Simulation summary

formula	symmetry	system	method	remark	result
NiAu4Cu3	No. 47	-	r2SCAN meta-GGA	-	formation energy from the elements 0.0 eV/atom
Sc2Pt2Al	No. 71	-	r2SCAN meta-GGA	-	formation energy from the elements -1.2 eV/atom
molybdenum diarsenide	No. 36	+1% (001) biaxial strain	AM05	-	N(E) within ~0.2 eV of EF 0.212 states/eV per atom
TiNiC2	No. 129	-	DFT (PBEsol)	-	lowest zone-center optical phonon frequency (negative if imaginary) -29.12 1/cm
Nb6MoPd	No. 139	-1.5% (110) biaxial strain	MACE-MPA-0 (machine-learned potential)	-	V/N 17 Å^3/atom
C18H12N2S2	No. 2	-	HISS	-	calculated direct gap Eg,dir 1.404 eV
Y6MoO12	R-3	-	B1WC	-	calculated direct gap Eg,dir 3.867 eV
VWSiC3	No. 156	-	PET-MAD-S 1.6 (machine-learned potential)	-	Hill shear modulus 86.87 GPa; VRH-averaged elastic modulus E 230.9 GPa; elastic modulus C11 336.4 GPa; elastic modulus C12 132.7 GPa; elastic modulus C13 166.7 GPa; elastic modulus C33 454.8 GPa
Cs3SO4H	No. 215	-1% [111] uniaxial strain	HSE06 hybrid DFT	-	a-axis lattice constant 6.004 Å; density 3.804 g/cm³; avg. NN distance rNN 2.153 Å; minimum first-shell distance around O 1.476 Å; largest O–ligand distance in the first coordination shell 1.476 Å; ⟨ε⊥⟩ 0.282 %
PtNi4	No. 71	-	r2SCAN meta-GGA	-	formation energy from the elements 0.0 eV/atom
CaIrNi	Imma	-	DFT (PBEsol)	-	V/N 16 Å^3/atom
Y6AsP4Bi	No. 12	-	r2SCAN meta-GGA	-	V/N 25 Å^3/atom
C32H30O8S2	P-1	at 1 GPa	rev-vdW-DF2	doubtful: the k-points may have missed a band edge, or a crossing of bands	me* 4.06 m_0
Re2Co2Pd2GaAl	No. 115	-	PET-OMat-S (machine-learned potential)	-	bulk elastic modulus 209 GPa
MgAsP	C222	-	DSH	-	threshold energy for strong absorption (10 per micrometer) 2.752 eV; optical reflectivity at a wavelength of 589 nm 29.61 %; refractive index at a wavelength of 589 nm 3.387; Im(ñ) at 589 nm 0.056; refractive index at a wavelength of 193 nm 1.912; Im(ñ) at 193 nm 2.416
Sc3GaAl2N6	No. 8	uniaxially strained by +1.6% along [001], zero transverse strain	r2SCAN meta-GGA	-	avg. NN distance rNN 1.973 Å; minimum first-shell distance around Sc 2.042 Å; largest Sc–ligand distance in the first coordination shell 2.474 Å
Au4Sn2BiSb	No. 66	-	DFT (PBEsol)	-	N(E) within ~0.4 eV of EF 0.461 states/eV per atom; energy relative to the I4/mmm ordering -0.729 meV/atom
CsRbCdNiF6	No. 216	ferromagnetic (111) planes stacked antiferromagnetically	GW (G₀W₀@r2SCAN)	-	calculated Eg 5.8 eV
Mn2FeRh2CoAl2	No. 115	-	DFT (PBEsol)	-	V/N 12 Å^3/atom
diiron silicide	No. 164	+1.6% [0001] uniaxial strain	LDA+SOC	-	total magnetic moment per atom 0.6 μB per atom
FeRh2In3	No. 123	-	r2SCAN meta-GGA	not the ground state	density 10.18 g/cm³; avg. NN distance rNN 2.774 Å; a-axis lattice constant 3.146 Å; lattice constant c 9.987 Å; d_avg (In site to first-shell neighbours) 2.923 Å
TiVO3	Pm-3m	-	r2SCAN meta-GGA	not the ground state	density 4.401 g/cm³; avg. NN distance rNN 2.064 Å; a-axis lattice constant 3.812 Å; average nearest-neighbor distance at the 12-coordinate V site 2.695 Å
KAlSeTe	P21	-	r2SCAN meta-GGA	-	formation energy from the elements -1.1 eV/atom
hexagonal close-packed molybdenum	-	-	DFT-LDA	doubtful: it includes the strain energy of another functional's geometry	energy relative to bcc 450.1 meV/atom